| Compound | Case | Functional | Average effective coordination number of Si | Mean bond distance of Si to its bonded neighbours [Å] | Average effective coordination number of Hf | Mean bond distance of Hf to its bonded neighbours [Å] | Average effective coordination number of O | Mean bond distance of O to its bonded neighbours [Å] |
|---|---|---|---|---|---|---|---|---|
| m-phase HfO2 (P21/c) with a silicon content of 6.25% of all cations | clamped to the polar phase's (001) plane at -3% biaxial strain, in its own lowest orientation, one quasi-random Hf30Si2O64 cell | r2SCAN+rVV10 | 5.5 | 1.814 | 6.4 | 2.097 | 3.2 | 2.067 |